Calculated properties

- MoNb2W [P4/mmm, no. 123]: rSCAN density of states within about 0.2 eV of the Fermi level 0.604 states/eV per atom, mean Fermi velocity 7.403 10⁵ m/s
- GaSrZn3 [I4mm, no. 107], +1.5% biaxial strain in the (110) plane, other dimensions held: v2-sregTM density of states within about 0.2 eV of the Fermi level 0.457 states/eV per atom
- La3PbTe4 [Cmmm, no. 65]: r2SCAN density of states within about 0.2 eV of the Fermi level 0.732 states/eV per atom
- Mo2Se3Te3Ti [Cm, no. 8], on the lattice of Hf2TiSe3Te3: HSE06 density of states within about 0.2 eV of the Fermi level 0.261 states/eV per atom
- Li3PuO4 [I4/mmm]: PBEsol+U (remark: doubtful) density of states within about 0.2 eV of the Fermi level 0.273 states/eV per atom, spin polarisation near the Fermi level 100 %
- Sn2Te3 [R-3m]: TM density of states within about 0.2 eV of the Fermi level 0.385 states/eV per atom
- RuSeZr6 [P-1, no. 2]: PBEsol density of states within about 0.2 eV of the Fermi level 0.805 states/eV per atom, shear modulus (Hill average) 30.07 GPa, Young's modulus (Hill average) 82.54 GPa, Poisson's ratio (Hill average) 0.373, longitudinal speed of sound in a polycrystal 4.546 km/s, transverse speed of sound in a polycrystal 2.048 km/s
- CoMn2Ni [P-6m2, no. 187]: TM density of states within about 0.2 eV of the Fermi level 1.443 states/eV per atom